We ran PBEsol on Ta2AuMg (P4/mmm) (on the lattice of Ta2AuAl) (remark: doubtful) and found that its ρ(300 K) is 17.8 μΩ-cm. When Ti$_2$N (P$\bar{3}$1m) is calculated with PBEsol, the ρ(300 K) is 89.5 μΩ-cm. We ran PBEsol on GaNi$_2$Ca (P6$_3$/mmc) and found that its ρ(300 K) is 11.9 μΩ-cm. We ran PBEsol on WGeSi (I4mm) and found that its ρ(300 K) is 16.0 μΩ-cm.